First-principles data

La2SbSe(11-20) surface (space group R-3m, rhombohedral), thickness t = 6.6 Å by PBEsol => surface energy per unit area 1.01 J m-2
CaAgGe2 (space group P21/m) by vdW-DF2 => D(E) averaged from about 0.2 eV below to about 0.2 eV above EF 0.267 states/eV per atom